RPBE at r²SCAN's lattice gives a Si interstitial (Si_i) in Si (charge -1, C2v symmetry) a bond length Si-Si (the shortest at the defect, 64-site cell, one k-point) of 2.278 Å.